Simulation summary

Compound & Symmetry & System & Method & Result \\
\hline
Si11C & Pm, monoclinic & (001) in-plane biaxial strain of +0.5% & MACE-MPA-0 (machine-learned potential) & energy relative to the unstrained cell 0.530 meV/atom; mean in-plane stress, positive in tension 0.888 GPa \\
ordered Sn0.125Si0.875C & R3m, rhombohedral & (0001) in-plane biaxial strain of +3% & PET-OMAD-S (machine-learned potential) & energy relative to the unstrained cell 29.76 meV/atom; mean in-plane stress, positive in tension 13.55 GPa \\
H2FeO2 & - & atomically thin sheet, under an in-plane biaxial strain of -0.5% & MACE-MPA-0 (machine-learned potential) & energy relative to the unstrained cell 0.230 meV/atom; mean in-plane stress, positive in tension -0.390 N/m \\
Zn5Se2Te3 & I-4m2 & -3% uniaxial strain along [001] & LDA & energy relative to the unstrained cell 2.743 meV/atom; uniaxial stress, positive in tension -1.102 GPa \\